With ωB97X-D3(BJ), we obtain for gaseous InH2⁺ (singlet, cation of: indium dihydride) a ZPE of 0.337 eV.

Calculations on a V monomer on Co(0001) with transition-state theory on RPBE (remark: the same calculation in r2SCAN+rVV10 missed its lab check on barriers; functionals disagree on its spin) yield a site-to-site jump frequency per path along the easiest direction at 25 °C of 1.3e+09 s⁻¹, a site-to-site jump frequency per path along the easiest direction at 100 °C of 6.2e+09 s⁻¹, a site-to-site jump frequency per path along the easiest direction at 250 °C of 3.7e+10 s⁻¹ and a site-to-site jump frequency per path along the easiest direction at 400 °C of 1e+11 s⁻¹.

Calculations on the reaction Ta(SH)$_4$(g) → Ta(SH)$_3$(g) + SH(g) with r2SCAN-D4//ωB97X-D3(BJ) (remark: not checked against measurements; a ground state's spin is unsure) yield a BDE(0 K) of 3.83 eV.

Calculations on a single Li atom on free-standing graphene with a V_C monovacancy, 2% biaxial tensile strain with rev-vdW-DF2 on r2SCAN+rVV10 geometries (remark: the same calculation in r2SCAN+rVV10 missed its lab check) yield a binding energy at the global-minimum site with respect to the free atom, positive if bound of 2.93 eV and an energy at the penetration transition state, referenced to the free atom of -0.55 eV.

Calculations on an O atom (neighbours Ga at 1.84 Å (which has 4 O), In at 2.11 Å (5 O), In at 2.21 Å (6 O); 2.57 Å from the defect) at an O vacancy (charge 0; the missing O was bonded to 2 In and 2 Ga; nearest metals Ga at 1.8 Å, In at 1.9 Å, Ga at 2.2 Å, In at 2.7 Å and Ga at 3.3 Å) in amorphous In-Ga oxide (In:Ga = 3:1) with r²SCAN (remark: such values missed their lab check; a learned potential made the glass; it may ionize in a larger cell) yield a ¹⁷O quadrupole coupling constant (C_Q) of 5.26 MHz and an EFG asymmetry parameter η of 0.14.

Calculations on EtSH adsorbed on bare monoclinic HfO2(-111) (molecularly adsorbed at 0.76 per nm²) with RPA@PBEsol//r2SCAN+rVV10 (remark: not checked against measurements; at best metastable, as a reacted form is lower in r2SCAN+rVV10) yield an E$_{ad}$ (negative values indicate attraction to the surface) of -0.96 eV.

With r2SCAN+rVV10, we obtain for SiH$_4$ on α-cristobalite SiO$_2$(101) with 4.9 Cl/nm² (molecularly adsorbed at 0.61 per nm²) a smallest interatomic distance between non-bonded adsorbate Si and surface Cl atoms of 3.63 Å and a maximum adsorption-induced Si–H bond length change of 0.001 Å.

Calculations on gaseous CuCl(NH3)⁻ (doublet, anion of: amminechlorocopper) with ωB97X-D3(BJ) yield a Cu–Cl interatomic distance of 2.125 Å, a Cu–N interatomic distance of 1.951 Å and a ∠Cl–Cu–N of 180 deg.

With transition-state theory on r2SCAN+rVV10, we obtain for the reaction MoCl5 → MoCl4* + Cl* on bare iridium(111) (in-plane cell area 1.02 nm², pressure of the gas 10 Pa) (remark: this method missed its lab check on sticking probabilities; the product can fall back, so it assumes a further step that takes 1 s) a log10 of the net rate per site in s⁻¹ at 150 °C, for this reaction in the absence of competing ones of 3.4, a log10 of the net rate per site in s⁻¹ at 250 °C, for this reaction in the absence of competing ones of 2.9, a log10 of the net rate per site in s⁻¹ at 350 °C, for this reaction in the absence of competing ones of 2.5 and a log10 of the net rate per site in s⁻¹ at 450 °C, for this reaction in the absence of competing ones of 2.3.

With RPBE//rev-vdW-DF2, we obtain for cyclo[CH$_2$CH$_2$CH$_2$CH$_2$CH$_2$CH$_2$]* on Si-terminated hexagonal MoSi$_2$(10$\bar{1}$1) (remark: the same calculation in rev-vdW-DF2 missed its lab check) an adsorption energy, with more negative values meaning stronger binding of 0.25 eV and a formation energy ΔE$_f$ with respect to gaseous CH$_4$ and H$_2$ of 4.96 eV.

Calculations on an ordered monolayer of the carboxylic acid C13H26O2 (R-COOH → RCOO* + H*, R = dodecyl, H* on a surface anion) on bare (111) surface of Cu$_2$O (4.84 × 10¹⁴ molecules/cm², 3 per cell) with rev-vdW-DF2 (remark: not checked against measurements; a non-stoichiometric surface may be more stable; not every molecule is bonded to the surface; protons moved, so the layer isn't quite the equation's product; includes a rearrangement of the surface) yield a per-molecule reaction energy ΔE$_r$ (from the uncoated surface and gaseous reactant, ΔE$_r$ < 0 favorable) of -2.22 eV and a grafting energy per unit area from the vapour onto the ungrafted surface (negative = favourable) of -10.7 eV/nm².

Calculations on the reaction C3H9OSi* + H2O → C3H10OSi + OH* at a full inhibitor layer of (dimethylamino)trimethylsilane (bound by SiMe3(NMe2) + H* → SiC3H9* + C2H7N; 2.7 per nm²) on amorphous Al2O3 with 7.2 OH per nm² (1.11 nm² cell) with r2SCAN+rVV10 (remark: this method missed its lab check on layers' densities and losses; a higher saddle may lie on the way; one patch of a glass that a learned potential made; other bonds change too; the slab has a lower form) yield an activation barrier from the adsorbed state of 1.30 eV and a ΔE‡ relative to the separated reactants of 0.39 eV.

With RPBE//rev-vdW-DF2, we obtain for the reaction RhCp(CO)2(g) + 5 O2(g) → Rh(s) + 5 CO2(g) + 2 CO(g) + 5/2 H2(g) (remark: this method missed its lab check, putting depositions too far uphill) an electronic energy change of the reaction, ΔE of -18.67 eV, a Gibbs free energy of reaction at 200 °C and 1 bar partial pressure of each gas of -20.99 eV, a Gibbs free energy of reaction at 300 °C and 1 bar partial pressure of each gas of -21.39 eV and a Gibbs free energy of reaction at 400 °C and 1 bar partial pressure of each gas of -21.80 eV.

Calculations on gaseous Fe(CO)4(CNMe) (name: tetracarbonyl(methyl isocyanide)iron) with ωB97M-V//ωB97X-D3(BJ) yield a change in cation energy upon geometry optimization from the neutral structure of -0.86 eV.

With r2SCAN+rVV10 on rev-vdW-DF2 geometries, we obtain for an ordered monolayer of the phosphonic acid C11H23O3P (R-PO(OH)2 → RPO3H* + ½ H2, R = undec-10-enyl) on bare Mo(110) (remark: not checked against measurements; a small difference, which magnifies errors) a ΔE per added molecule (3.58 → 4.09 molecules/nm², ΔE < 0 favorable) of -4.3 eV and a ΔE per added molecule (4.09 → 4.77 molecules/nm², ΔE < 0 favorable) of -5.0 eV.

With LAK on r2SCAN geometries, we obtain for an O atom (bonded to 1 In, 1 Ga and 1 Zn; 3.62 Å from the defect) at an O vacancy holding one H (charge -1; as H on metal; the missing O was bonded to 1 In, 1 Ga and 1 Zn; nearest metals Ga at 1.4 Å, In at 1.7 Å, Zn at 2.2 Å, Zn at 3.3 Å and In at 3.5 Å) in amorphous InGaZnO4 (remark: such values missed their lab check; a learned potential made the glass; metals trap two of the electrons, and in HSE06 such forms are almost never as stable as charge +1) a ¹⁷O quadrupole coupling constant (C_Q) of 4.22 MHz.

With rev-vdW-DF2, we obtain for CH3C(O)NCH adsorbed on Cu(111) (remark: this method missed its lab check) an E$_f$ (vs. CH$_4$(g), NH$_3$(g), H$_2$O(g), H$_2$(g)) of 4.60 eV.

Calculations on one H2O molecule in amorphous TiO2 (at one cell's lowest site, centred 2.31 Å from the nearest atom of the undisturbed glass, closest contact H to O 1.58 Å) with r2SCAN on r2SCAN+rVV10 geometries (remark: not checked against measurements; a learned potential made the glass; for the intact gas, which may also react with the glass) yield a dissolution energy (referenced to the free gas, negative if favorable) of -0.54 eV.

Calculations on the BF$_2$-OSi(OH)$_3$ + H$_3$O⁺ acid hydrolysis reaction in water (B-O cleavage, borosilicate glass cluster model) (associative attack at 1 molar etchant, with 3 more water molecules included explicitly) with PBE0-D3(BJ)/SMD//B3LYP-D4 (remark: this method missed its lab check; the change with temperature is unreliable; rough, as its top isn't a saddle; a lower path may exist; probably too high, as the hydronium must stay beside the bond) yield a log10 of the per-bond transition state theory rate in s⁻¹ at 80 °C in 1 M etchant of 4.8 and a log10 of the per-bond transition state theory rate in s⁻¹ at 160 °C in 1 M etchant of 4.5.

Calculations on O-vacancy defect near the interface of an amorphous HfO$_2$ film on amorphous SiO$_2$ (at a depth of 3.1 Å in amorphous SiO$_2$ from interface 1, 2-fold coordinated by Si) with HISS (remark: one site in one model; the same calculation in HSE06 missed its lab check) yield a (+2/0) charge transition level above the VBM of amorphous HfO$_2$ of 3.38 eV, a (0/-1) charge transition level above the VBM of amorphous HfO$_2$ of 5.69 eV and a (-1/-2) charge transition level above the VBM of amorphous HfO$_2$ of 6.34 eV.

Calculations on a Cl atom occupying an O lattice site (ClO) in rutile germanium(IV) oxide [P4$_2$/mnm] (charge state +1, free-carrier scattering neglected, defect concentration 1 × 10²⁰ cm⁻³, directionally averaged) with r2SCAN + T-matrix and Boltzmann transport (remark: this method missed its lab check on dopants that give free carriers; the defect's scattering is probably a little low; rough, as an atom is too loosely held to be harmonic) yield a lattice thermal conductivity at 300 K with a boundary scattering length of 20 nm of 13.8 W m⁻¹ K⁻¹, a lattice thermal conductivity at 300 K with a boundary scattering length of 100 nm of 24.0 W m⁻¹ K⁻¹ and a lattice thermal conductivity at 300 K with a boundary scattering length of 1000 nm of 35.2 W m⁻¹ K⁻¹.

Calculations on a free-standing (101) film of 8 cation layers cut from polar orthorhombic (Pca21) Hf0.5Zr0.5O2 (polar axis c, Hf and Zr in alternate planes, with 2 × (OH⁻ added on the positive face and H⁺ added on the negative face) per 37 Å² cell) with r2SCAN+rVV10 (remark: not checked against measurements; it may have no barrier to the lower form; only metastable) yield a mean cation–O bond length for 3-coordinate O on the positively polarized surface of 2.14 Å, an average Bader charge on O atoms bonded to 3 cations at the positively polarized surface of -1.33 e, a mean metal–OH distance for OH bonded to 1 metal atom at the positive polar face of 1.96 Å, an avg. Bader partial charge of OH (bound to 1 cation, positive polar surface) of -0.67 e, a ⟨d(M–OH)⟩ for μ_2-OH on the P+ face of 2.22 Å and an average Bader charge of OH coordinated to 2 cations on the positively polarized surface of -0.70 e.

With HSE, we obtain for a Si atom (bonded to 3 Si at 2.28 to 2.40 Å; 0.0 Å from the defect's centre; 1.0 Å into the Si from the Si/SiO2 interface at the channel's upper face) at a Si dangling bond (backed by three Si) (charge +1; 1.0 Å into the Si from the Si/SiO2 interface at the channel's upper face) in a stack of Si(001)/SiO$_2$/HfO$_2$ structure with aluminum incorporated in the gate dielectric (remark: one small model of the interface) a q$_{IAO}$(Si) in the ground state of 0.22 e.

With HSE, we obtain for Na on Ga's site in wurtzite GaN [P63mc] (charge -1, spin 1/2, about Cs symmetry, nucleus: Ga with 4 N at 1.93 to 1.95 Å, 1.95 Å from the atom with the most spin) (remark: the isotropic part lacks core polarization) a principal value of A(⁶⁹Ga) closest to zero of -86.4 MHz, a ⁶⁹Ga A-tensor eigenvalue of intermediate magnitude of -91.9 MHz and a largest-magnitude principal value of the ⁶⁹Ga hyperfine tensor of -95.8 MHz.

With ωB97M-V//ωB97X-D3(BJ), we obtain for gaseous Au(PMe3) (name: (trimethylphosphine)gold) a change in cation energy upon geometry optimization from the neutral structure of -0.16 eV.

With HSE, we obtain for Li at an interstitial site (Li$_{\mathrm{i}}$) in diamond-cubic germanium [Fd$\bar{3}$m] (minimum-energy configuration at every charge state) a one third of the trace of the isotropic elastic dipole tensor, Tr(P)/3, in the +1 charge state with the Fermi energy at the valence-band edge (positive if the defect expands the lattice) of 3.8 eV.

Calculations on gaseous RhMe(CO)2 (name: dicarbonyl(methyl)rhodium) with binary-encounter-Bethe (BEB) theory on Hartree-Fock orbitals with an ωB97M-V threshold (remark: not checked against measurements; Hartree-Fock's electronic state may differ from DFT's) yield a total electron-impact ionization cross section at 10 eV of 0.241 Å², a total electron-impact ionization cross section at 12 eV of 0.789 Å², a total electron-impact ionization cross section at 15 eV of 2.03 Å², a total electron-impact ionization cross section at 20 eV of 4.45 Å², a total electron-impact ionization cross section at 30 eV of 8.63 Å² and a total electron-impact ionization cross section at 50 eV of 12.4 Å².

Calculations on the reaction In* + F* + Hhfac(g) → In(hfac)* + HF(g) at a top In atom (originally bonded to 6 F) on InF$_3$ surface with (01$\bar{1}$2) orientation (1.17 nm² supercell) with rev-vdW-DF2//r2SCAN+rVV10 (remark: not checked against measurements) yield a ligand uptake energy (negative = exothermic) of -0.19 eV.

With HSE06 ΔSCF on r2SCAN+rVV10 geometries, we obtain for a Cl atom (in BCl2; bonded to B; one of 2 alike) of reacted BCl3 (split into BCl2HO (with OH from the slab, with no bond to the surface) and Cl (on Si)) on Si(100)(2×1) with 0.5 ML OH and 0.5 ML H paired on each dimer, with OH confined to one side of the row (0.85 nm⁻² coverage) (remark: its lab check passed, but had no case like this; other products may be lower) a Cl 2p3/2 core-level binding energy (CLBE, from the surface's pre-adsorption vacuum level, aligned to one measured peak) of 204.58 eV.

With PBE0-D3(BJ), we obtain for the gas-phase reaction [Zr(NHMe)4]2 → 2 Zr(NHMe)4 (remark: not checked against measurements) a heat of dissociation at 298 K of 150.0 kJ/mol and an entropy of reaction, ΔS$_{rxn}$ (T = 298 K, P = 1 bar) of 265 J/(mol K).

With harmonic transition-state theory on optB88-vdW//rev-vdW-DF2, we obtain for CH$_2$N(ads) → CH$_2$(ads) + N(ads) on NiAl(110) with mixed Al/Ni termination (remark: the same calculation in rev-vdW-DF2 missed its lab check on barriers) a decadic logarithm of the forward rate coefficient in s⁻¹ at 200 °C of -5.5, a decadic logarithm of the forward rate coefficient in s⁻¹ at 300 °C of -2.2, a decadic logarithm of the forward rate coefficient in s⁻¹ at 400 °C of 0.1 and a base-10 logarithm of the per-site reverse rate constant in s⁻¹ at 300 °C and unit coverages of 2.4.

Calculations on the gas-phase reaction e + Co(CO)(NO)(PH$_3$) → NO⁺ + Co(CO)(PH$_3$) + 2e with PBE0-D3(BJ)//ωB97X-D3(BJ) (remark: not checked against measurements; the double hybrid and the other functionals disagree) yield a reaction threshold energy from thermochemistry at 0 K of 11.51 eV.